First-principles data

crystal & space group & case & method & remark & result & experiment \\
\hline
PdCu4Au2 & P-4m2 & - & PET-MAD-S 1.6 (machine-learned potential) & - & elastic constant C44 54.93 GPa; Poisson's ratio (Hill average) 0.363; longitudinal speed of sound in a polycrystal 3.846 km/s; transverse speed of sound in a polycrystal 1.784 km/s; elastic Debye temperature 243.9 K & - \\
LaAuIn3 & I4mm & - & PET-OMAD-S (machine-learned potential) & - & elastic constant C44 14.10 GPa; Poisson's ratio (Hill average) 0.380; longitudinal speed of sound in a polycrystal 3.046 km/s; transverse speed of sound in a polycrystal 1.341 km/s; elastic Debye temperature 154.2 K & - \\
Nb2Co2Ga & P4/mbm & - & MACE-MPA-0 (machine-learned potential) & - & elastic constant C44 79.29 GPa; highest zone-centre vibration of the computed cell 293.3 cm⁻¹; Poisson's ratio (Hill average) 0.363; longitudinal speed of sound in a polycrystal 5.699 km/s; transverse speed of sound in a polycrystal 2.645 km/s; elastic Debye temperature 363.9 K & - \\
Ni2CuAuSn8 & P4/mmm & 1 + 1 superlattice & MACE-MPA-0 (machine-learned potential) & - & elastic constant C44 8.33 GPa; Poisson's ratio (Hill average) 0.396; longitudinal speed of sound in a polycrystal 3.412 km/s; transverse speed of sound in a polycrystal 1.415 km/s; elastic Debye temperature 167.7 K & - \\
WMoRu2 & P4/mmm & - & PET-OMat-S (machine-learned potential) & - & elastic constant C44 145.8 GPa; highest zone-centre vibration of the computed cell 204.5 cm⁻¹; Poisson's ratio (Hill average) 0.320; longitudinal speed of sound in a polycrystal 5.627 km/s; transverse speed of sound in a polycrystal 2.896 km/s; elastic Debye temperature 392.2 K & - \\
HgInGaS4 & I-4 & 1 + 1 superlattice & PET-OMat-S (machine-learned potential) & - & elastic constant C44 25.34 GPa; highest zone-centre vibration of the computed cell 328.7 cm⁻¹; Poisson's ratio (Hill average) 0.274; longitudinal speed of sound in a polycrystal 3.396 km/s; transverse speed of sound in a polycrystal 1.896 km/s; elastic Debye temperature 212.9 K & - \\
2H-indium arsenide & - & - & GFN1-xTB (tight binding) & - & elastic constant C44 11.29 GPa; Poisson's ratio (Hill average) 0.373; Vickers hardness (empirical estimate) 2.216 GPa; longitudinal speed of sound in a polycrystal 3.599 km/s; transverse speed of sound in a polycrystal 1.618 km/s; elastic Debye temperature 178.7 K & InAs (F-43m): Poisson's ratio = 0.3, Knoop hardness = 380 kgf/mm² (25 g load, orientation-dependent), longitudinal speed of sound = 4.2 km/s, transverse speed of sound = 2.35 km/s; InAs (sphalerite, F-43m): Debye temperature = 249 K (0 K) \\
Mg2Cd2CoCu3 & P4/mmm & superlattice with a 2 + 2 repeat & DFT (r2SCAN) & doubtful & elastic constant C44 69.02 GPa; orbital moment of the most magnetic element 0.083 μB; Poisson's ratio (Hill average) 0.287; longitudinal speed of sound in a polycrystal 4.458 km/s; transverse speed of sound in a polycrystal 2.437 km/s; elastic Debye temperature 325.4 K & - \\
Ti4Ir & I4/m & - & MACE-MPA-0 (machine-learned potential) & - & elastic constant C44 64.13 GPa; highest zone-centre vibration of the computed cell 244.7 cm⁻¹; Poisson's ratio (Hill average) 0.352; longitudinal speed of sound in a polycrystal 5.396 km/s; transverse speed of sound in a polycrystal 2.578 km/s; elastic Debye temperature 342.1 K & - \\
SrPd2GaSi & P4/nmm & - & SevenNet-0 (machine-learned potential) & - & elastic constant C44 22.82 GPa; Poisson's ratio (Hill average) 0.397; longitudinal speed of sound in a polycrystal 4.032 km/s; transverse speed of sound in a polycrystal 1.668 km/s; elastic Debye temperature 208.7 K & - \\
Cs2LuScTe4 & R-3m & superlattice with a 1 + 1 repeat & PET-OMat-S+D3(BJ) (machine-learned potential) & - & elastic constant C44 22.20 GPa; Poisson's ratio (Hill average) 0.250; longitudinal speed of sound in a polycrystal 3.134 km/s; transverse speed of sound in a polycrystal 1.809 km/s; elastic Debye temperature 181.1 K & - \\
TaFe4Zn & F-43m & - & DFT-LDA & - & elastic constant C44 113.1 GPa; largest spin moment on one atom 1.333 μB; magnetocrystalline anisotropy (positive for an easy axis) 0.000 meV/atom; magnetocrystalline anisotropy per volume (positive for an easy axis) 0.000 MJ/m³; orbital moment of the most magnetic element 0.051 μB; Poisson's ratio (Hill average) 0.308 & - \\
Zr2Fe3W & R-3m & - & PET-OMat-S (machine-learned potential) & - & elastic constant C44 50.52 GPa; highest zone-centre vibration of the computed cell 314.2 cm⁻¹; Poisson's ratio (Hill average) 0.330; longitudinal speed of sound in a polycrystal 4.953 km/s; transverse speed of sound in a polycrystal 2.494 km/s; elastic Debye temperature 336.6 K & - \\
BaSrCaMg & P4mm & superlattice with a 1 + 1 repeat & MACE-MPA-0 (machine-learned potential) & - & elastic constant C44 15.72 GPa; highest zone-centre vibration of the computed cell 150.6 cm⁻¹; Poisson's ratio (Hill average) 0.248; longitudinal speed of sound in a polycrystal 3.291 km/s; transverse speed of sound in a polycrystal 1.905 km/s; elastic Debye temperature 177.6 K & - \\
FeCoNi2 & P4/mmm & - & PET-OMat-S (machine-learned potential) & - & elastic constant C44 131.9 GPa; highest zone-centre vibration of the computed cell 277.5 cm⁻¹; Poisson's ratio (Hill average) 0.290 & - \\
CrMoCN & P-3m1 & - & PET-OMat-S (machine-learned potential) & - & elastic constant C44 277.9 GPa; Poisson's ratio (Hill average) 0.218; longitudinal speed of sound in a polycrystal 9.402 km/s; transverse speed of sound in a polycrystal 5.648 km/s; elastic Debye temperature 888.4 K & - \\